Cu4 In1 Ti1 (F$\bar{4}$3m, #216) / DFT-r2SCAN / orbital-resolved DOS at E$_F$ for Ti 3d (eV⁻¹ per Ti atom): 2.17 / orbital-resolved DOS at E$_F$ for Cu 3d (eV⁻¹ per Cu atom): 0.10 / orbital-resolved DOS at E$_F$ for In 5s (eV⁻¹ per In atom): 0.017 / orbital-resolved DOS at E$_F$ for In 5p (eV⁻¹ per In atom): 0.20
YRu2GeP (I4mm) / DFT-r2SCAN / average QTAIM atomic volume of Y: 14.9 Å³ / average QTAIM atomic volume of Ru: 17.7 Å³ / average QTAIM atomic volume of Ge: 16.4 Å³ / average QTAIM atomic volume of P: 16.1 Å³
Ca6 In1 Mg1 (I4/mmm, #139) / DFT-r2SCAN / E$_f$: -0.18 eV atom⁻¹
Nb3Pd (Cmmm) / DFT-r2SCAN / average QTAIM atomic volume of Nb: 16.8 Å³ / average QTAIM atomic volume of Pd: 17.9 Å³
Cr1 Te4 V2 (C2/m, #12) / DFT-r2SCAN / modulus of the vanadium nuclear quadrupole coupling e²Qq/h: 1.82 MHz / V NQR frequency ν$_{NQR}$ (highest line): 0.391 MHz
Ag3 As2 Ba1 (C2/m, #12) / DFT-r2SCAN / barium 5p occupation number per atom: 6.0 / occupied Ba 5p band centre relative to E$_F$: -13.75 eV / silver 4d occupation number per atom: 9.9 / occupied Ag 4d band centre relative to E$_F$: -4.83 eV / arsenic 4s occupation number per atom: 1.8 / occupied As 4s band centre relative to E$_F$: -10.94 eV
Th3P4-type U3As4 (I-43d) / DFT-r2SCAN / ⟨q$_{Bader}$⟩(U): 1.65 e / ⟨q$_{Bader}$⟩(As): -1.24 e
Hf1 O4 V1 (P2/c, #13) / r²SCAN+U / largest spin magnetic moment in an atom-centered sphere: 0.78 μB
I12 Pt1 Tb7 (R$\bar{3}$, #148) / r²SCAN+rVV10 / NN Tb–Pt separation: 2.72 Å / NN Tb–I separation: 3.07 Å
Ag1 Sb1 Te1 (C2/m, #12) / r²SCAN+rVV10 / ⟨q$_{Bader}$⟩(Ag): 0.12 e / ⟨q$_{Bader}$⟩(Sb): 0.17 e / ⟨q$_{Bader}$⟩(Te): -0.28 e
As1 Hg1 Rb1 Se3 (P2$_1$/m, #11) / r²SCAN+rVV10 / E$_f$: -0.52 eV atom⁻¹
Co3 Ir3 Ta2 (Pmmm, #47) / DFT-r2SCAN / DOS at E$_F$: 0.57 per eV per atom